DFT results

r2SCAN, of the electrons alone, at long wavelengths predicts that KNa₂AlF₆ (Fm3̄m, no. 225) has a Δn of 0.000 and a refractive index n of 1.342. DFT-PBEsol predicts that TbScTa₂O₈ (C2, no. 5) has a D_calc of 8.32 g cm⁻³. DFT-r2SCAN gives LiMg₂AlS₄ (Cmmm, no. 65) an atomic volume of 16.9 Å^3/atom. DFT-r2SCAN predicts that Sr₃PdGa₅ (P6̄2m, no. 189) has an E_form of -0.60 eV per atom. r2SCAN with spin-orbit coupling gives antifluorite potassium chloroplatinate (Fm3̄m, no. 225) a CBM spin splitting (r2SCAN) of 0.000 meV, a r2SCAN spin splitting at the valence band maximum of 0.000 meV, a r2SCAN k-linear spin-splitting coefficient at the CBM of 0.00 eV Å, a coefficient of the k-linear term in the valence-band-edge spin splitting calculated with r2SCAN of 0.00 eV Å and a valley splitting at the valence band maximum (r2SCAN) of 0.000 meV. DFT-r2SCAN predicts that LiZr₂S₄ (Fd3̄m, no. 227) has a net magnetic moment μ of 0.00 μB/atom. DFT-r2SCAN predicts that PbIn₂O₄ (Fd3̄m, no. 227) has a frequency of the highest optical mode at q = 0 neglecting LO–TO splitting of 572 1/cm, a position of the strongest IR band of 343 1/cm, an IR intensity ratio I_max/ΣI of 84 %, an integrated intensity of the strongest infrared band of 4312 km/mol per formula unit and a total IR intensity per unit volume of 47.84 km/mol per Å³. r2SCAN+rVV10 predicts that NaRu₂As₂ (I4/mmm, no. 139) has an E_form of -0.40 eV per atom. r2SCAN+rVV10 predicts that K₂TeI₂Cl₄ (I4/m, no. 87) has a net magnetic moment μ of 0.00 μB/atom. DFT-r2SCAN predicts that ordered SrHf₀.₅Zr₀.₅O₃ (P2₁/c, no. 14) has an atomic volume of 13.8 Å^3/atom. DFT-r2SCAN gives reidite (zirconium orthosilicate) (I4₁/a, no. 88) a net magnetic moment μ of 0.00 μB/atom. DFT-r2SCAN predicts that Sr₂PdH₄ (Pnma, no. 62) has an E_form of -0.63 eV per atom. DFT-r2SCAN predicts that BaLaCd₂Ge₂ (P3̄m1, no. 164) has an atomic volume of 28.2 Å^3/atom. r2SCAN+rVV10 gives BaTeCl6 (R-3) a net magnetic moment μ of 0.00 μB/atom. DFT-PBEsol gives NaHo3Ni4B16 (I-4m2) an E_form of -0.45 eV per atom. DFT-PBEsol predicts that Zr₄N₃H (Pm3̄m, no. 221) has a logarithmic average phonon frequency ω_log of 30.1 meV, an intrinsic London penetration depth of 56 nm, a ξ_0 (clean limit) of 48 nm, a superconducting gap variation over the Fermi surface of 31 % and a λ × mean-squared phonon energy of 1220 meV². r2SCAN+D4 predicts that LiNbOCl₄ (C2, no. 5) has a D_calc of 2.85 g cm⁻³ and an E_compound − E_competing phases of 35 meV per atom. DFT-r2SCAN predicts that NaCaAlH₆ (F4̄3m, no. 216) has a net magnetic moment μ of 0.00 μB/atom. DFT-r2SCAN gives LiCu₂VO₄ (I4̄, no. 82) (temperature: 900, carriers: electrons, doping: 19) an electronic contribution to the dielectric constant as entered in AMSET of 7.8, a DC dielectric constant specified in the AMSET settings of 11.2, a polar phonon effective energy ħω_eff of 54 meV and a longitudinal (P-wave) modulus fed into AMSET of 126 GPa. r2SCAN, for one domain at 0 K gives LiBaRhF₆ (P312, no. 149) an absolute value of the piezoelectric charge constant d_33 along the c axis of 0.0 pC/N. phonons alone in r2SCAN, at 300 K gives RbPt₄Si₃ (P4/mmm, no. 123) a r2SCAN electron mean free path at 300 K of 10.9 nm. PBEsol, at 300 K with vibrations predicts that CsCl-type ScCd has a mean atomic volume at T = 300 K from the PBEsol functional with lattice vibrations of 21.43 Å^3/atom. r2SCAN+rVV10 gives ZnP₄ (zinc tetraphosphide) (P2₁/c, no. 14) a D_calc of 3.47 g cm⁻³, an E_compound − E_competing phases of 37 meV per atom and a crystal binding energy relative to isolated atoms of 3.32 eV per atom. DFT-r2SCAN predicts that BaAg₂CuTe₃ (C2/m, no. 12) has an E_form of -0.62 eV per atom. derived from perturbation theory for the dielectric response (r2SCAN) gives Na₂TlAlTe₄ (I4̄2m, no. 121) a largest principal refractive index of 3.44 and a mean Born effective charge Z* of thallium of 3.32 e. r2SCAN+rVV10 gives Ti₂MoHg (Fm3̄m, no. 225) an E_form of -0.08 eV per atom. DFT-r2SCAN predicts that Li₂BePCl (P4/nmm, no. 129) has an E_form of -1.21 eV per atom. r2SCAN with spin-orbit coupling predicts that SbSeI (P3m1) has a r2SCAN spin splitting at the valence band maximum of 85 meV, a CBM spin splitting (r2SCAN) of 424 meV, a CBM Rashba splitting parameter calculated with r²SCAN of 2.82 eV Å, a uniaxial spin fraction at the CB edge (r2SCAN) of 50 % and an overall single-axis fraction of the CBM spin texture (r2SCAN) of 50 %. DFT-r2SCAN predicts that AcGaGeO₅ (Pbam, no. 55) has a highest hole effective mass in any crystal direction of 4.58 m0, a vertical energy spacing from the valence band edge to the next band below of 0.18 eV, a smallest vertical gap to the next band up among states near the conduction band edge of 2.07 eV, a minimum VB1–VB2 splitting over states near the VBM of 0.03 eV, an absolute CBM offset between spin channels of 0.00 eV and an energy separation between the VBM and the opposite-spin valence band edge of 0.00 eV. r2SCAN+rVV10 predicts that Li₂ClF₃ (C2/m, no. 12) has a computed E_g (direct) of 2.16 eV. r2SCAN+rVV10 gives NaMnP (P4/nmm, no. 129) an E_form of -0.70 eV per atom. r2SCAN+rVV10 gives ordered Rb₀.₂₅Li₀.₇₅Cl (Pmmm, no. 47) an E_form of -2.12 eV per atom.